{"formula": "2H-WSe2", "sg": "P63/mmc, #194", "case": "iron dopant on a tungsten site, 1 in every 8 substituted", "xc": "r²SCAN+rVV10", "substitution energy [eV]": 2.32}